O vacancy with added N near the amorphous SiO2/amorphous InGaZnO4 interface, 2.2 Å into the amorphous InGaZnO4 from interface 1 by HSE06 (remark: one site in one model; a metastable level; the glass itself may hold the carrier; a nearby site is lower; a lower state of another sort isn't counted; includes a wider rearrangement of the stack; an unsure charge correction; this method missed its lab check) -> Et − Ev (+4/+3), a-InGaZnO4 1.88 eV
reaction ring-C6* → chain-C6* on Al-terminated θ-CuAl2(001), chain-C6: a chain of bare carbon atoms, ring-C6: a ring of bare carbon atoms by harmonic transition-state theory on RPBE//rev-vdW-DF2 -> log10 kb(300 °C) in s⁻¹, backward reaction -9.0
single gas-phase pair of neutral Br and Kr atoms, lowest electronic state found, relative to the separate atoms by scalar-relativistic CCSD(T) (remark: not checked against measurements) -> interatomic potential energy U(r) at r = 2 Å 4.924 eV, interatomic potential energy U(r) at r = 2.2 Å 2.407 eV, interatomic potential energy U(r) at r = 2.4 Å 1.142 eV, interatomic potential energy U(r) at r = 2.6 Å 0.525 eV, interatomic potential energy U(r) at r = 2.8 Å 0.228 eV, interatomic potential energy U(r) at r = 3 Å 0.087 eV
a-Ga-Zn-O (cation ratio Ga:Zn = 5:1), O atom (neighbours Ga at 1.85 Å (which has 4 O), Ga at 1.86 Å (4 O), Ga at 1.92 Å (4 O); 2.78 Å from the defect) at an O vacancy holding one H (charge +1; as H on metal; the missing O was bonded to 2 Ga and 2 Zn; nearest metals Ga at 1.9 Å, Zn at 2.0 Å, Zn at 2.3 Å, Ga at 2.4 Å and Ga at 3.2 Å) by HSE06 ΔSCF on r2SCAN geometries (remark: not checked against measurements; a learned potential made the glass; without the cell's charged background, about 0.2 eV higher per unit of positive charge) -> oxygen 1s core-level binding energy minus its mean value in the film without defects 1.12 eV
amorphous SiO2 with 4.1 OH per nm², reaction [C5H13O2Si]* + Mo(CO)6 → [C5H13O2Si]Mo(CO)5* + CO at a full inhibitor layer of trimethoxy(propyl)silane (bound by Si(nPr)(OMe)3 + H* → SiC5H13O2* + CH4O; 2.8 per nm²), less one molecule per cell,, 1.45 nm² cell by HSE06-D3(BJ)//r2SCAN+rVV10 (remark: not checked against measurements; one patch of a glass that a learned potential made; the slab has a lower form) -> ΔE‡ relative to the separated reactants 0.94 eV, activation barrier from the adsorbed state 1.69 eV, ΔE_rxn (separated reactants → adsorbed products) 0.47 eV, energy of the separated products relative to the separated reactants 0.60 eV
clean Pt(111), one impact of a neutral 4 eV Xe atom, incident at 45° from the normal, on a line that passes 1.71 Å from Pt at the top and 0.47 Å from Pt at the top, slab at 0 K, depths below the host's highest atom, negative above it by r2SCAN molecular dynamics (remark: one trajectory, not a mean) -> projectile depth after 1.3 fs -4.39 angstrom, projectile depth after 27.2 fs -3.93 angstrom, projectile depth after 53.7 fs -3.47 angstrom, projectile depth after 80.2 fs -3.00 angstrom, projectile depth after 107.2 fs -2.55 angstrom, projectile depth after 136.2 fs -2.17 angstrom
Si4O5N2 on (001)-oriented Si, Si dangling bond (backed by three Si, a model of the Pb1 centre) near the interface, 1.0 Å into the Si from interface 2, total charge 0, reaction: Si-H + H2O → Si-OH + H2 by HSE06 (remark: one path at one site in one model; the bonds that change differ from those named; the products have a lower arrangement; not checked against measurements) -> ΔE of the final state (reference: passivated site alone at q = 0 and free H2O) 0.66 eV
Al (Fm-3m), O_i at the pure edge dislocation, b = (1/2)⟨110⟩,, Burgers vector 1/2⟨110⟩, line along ⟨112⟩, glide plane (111), one defect per 9.8 Å of line by PBEsol (remark: the same calculation in r2SCAN missed its lab check) -> binding energy to the dislocation (positive = attractive) 0.17 eV
gas-phase bond fission of TiH2Cl yielding TiH2 + Cl by CCSD(T)//ωB97X-D3(BJ) (remark: not checked against measurements) -> energy required to break the bond at T = 0 K 4.84 eV
aqueous oxidation of the Si-H bond of Si(OSiH3)3-H (a cluster model of silicon's native oxide) by H2O2 with HCl, 3 further explicit waters, etchant at 1 mol/L, its parts already together, multistep oxidation by ωB97M-V/SMD//B3LYP-D4 (remark: this method missed its lab check) -> reactant-complex free energy at 25 °C, referenced to the free reactants 38.2 kJ/mol, Gibbs energy of the addition intermediate at 25 °C measured from the isolated reactants 91.1 kJ/mol, ΔG‡ of TS2 measured from the separated reactants at 25 °C (H–O formation with Si–H and O–O scission) 126.8 kJ/mol, relative Gibbs energy of the post-reaction complex (25 °C, separated reactants as zero) -434.3 kJ/mol
gas-phase ion-pair formation e⁻ + GaMe2(dmae) → GaMe2⁻ + dmae⁺ (rearranged) + e⁻, dmae: 2-dimethylaminoethoxo by B2GP-PLYP-D3(BJ)//ωB97X-D3(BJ) (remark: not checked against measurements) -> minimum energy thermochemically required for the reaction at 0 K 8.71 eV
CH3NCH2/t-MoSi2(112) (Si-terminated) by rev-vdW-DF2 -> minimum bond length from adsorbed-species carbon to surface silicon 1.93 angstrom, minimum bond length from adsorbed-species nitrogen to surface silicon 1.76 angstrom, longest C–H bond in the adsorbed species 1.11 angstrom, longest C–N bond in the adsorbed species 1.47 angstrom